DFT results

1. InAl5As3P3 [P3m1]: PBEsol (remark: without LO-TO splitting) highest phonon wavenumber at q = 0 (without LO–TO splitting) 452 cm-1
2. PbB2SO2F2 [Cm, No. 8]: BEEF-vdW electron band mass 0.70 m_0
3. ordered AlAs0.5Sb0.5 [P3m1, No. 156]: LDA atomic volume 25.3 Å³/atom
4. TiCoGe [P-62m, No. 189], uniaxial strain ε = -2.4% along [11-20]: PET-OMat-S (machine-learned potential) strain energy 4.671 meV/atom, tension-positive uniaxial stress -4.490 GPa
5. Ag2ZnPbTe4 [I-4, No. 82]: HSE06 formation energy -0.27 eV atom⁻¹
6. FeB-type titanium monosilicide [Pnma, No. 62]: PBEsol near-Fermi-level density of states (DOS, window half-width ≈ 0.2 eV) 0.297 states/eV per atom, polycrystalline shear modulus in the Voigt-Reuss-Hill approximation 105.2 GPa, Hill Young's modulus EH 257.6 GPa, Hill-averaged Poisson ratio 0.225, longitudinal wave speed cL in a polycrystal 8.253 km/s, transverse wave speed cT in a polycrystalline solid 4.919 km/s; vs measured: Young's modulus 214.84 GPa
7. ZrPtPdAu [Pmmm, No. 47]: MACE-MPA-0 (machine-learned potential) frequency of the lowest Γ-point optical mode (negative values denote imaginary frequencies) 91.79 cm-1
8. H3SBr [R3m, No. 160], uniaxial strain ε = +3% along [1-100]: HSE06+D3 a-axis lattice constant 5.607 Å, theoretical density 2.421 g/cm^3, mean nearest-neighbour (NN) spacing 1.553 Å, min. H–1NN distance 1.380 Å, maximum distance from H to its first-shell neighbors 1.386 Å, average transverse strain -1.477 %
9. magnesium niobate [Amm2, No. 38]: PBEsol frequency of the lowest Γ-point optical mode (negative values denote imaginary frequencies) 64.34 cm-1, average high-frequency dielectric constant 3.072, polarization-averaged long-wavelength refractive index 1.753
10. ScV3O6 [R3, No. 146]: HISS atomic volume 10.4 Å³/atom
11. Rb2Li2CaZnSe4 [C222, No. 21]: PBEsol orientationally averaged effective hole mass (harmonic average) 0.921 m_0, polycrystalline shear modulus in the Voigt-Reuss-Hill approximation 10.10 GPa, Hill Young's modulus EH 26.11 GPa, Hill-averaged Poisson ratio 0.292, longitudinal wave speed cL in a polycrystal 3.025 km/s
12. Hf2ZrAl [P4/mmm, No. 123]: HISS theoretical energy gap 0.00 eV
13. MgCd2Zn3Se6 [P3m1, No. 156]: PBEsol Debye temperature ΘD from the average sound velocity 224.1 K
14. TaTi2S5Se [P3m1, No. 156]: rVV10 frequency of the lowest Γ-point optical mode (negative values denote imaginary frequencies) 18.75 cm-1
15. TaW4 [P-1, No. 2]: HSE12s+SOC theoretical energy gap 0.00 eV
16. Ta3VPt4Al4 [P-43m, No. 215]: PBEsol polycrystalline shear modulus in the Voigt-Reuss-Hill approximation 79.54 GPa, Hill Young's modulus EH 208.3 GPa, max. Γ phonon freq. (computed cell) 330.3 cm-1, ΔE_mix vs. F-43m TaPtAl and F-43m VPtAl 10.37 meV/atom, Hill-averaged Poisson ratio 0.309, longitudinal wave speed cL in a polycrystal 4.993 km/s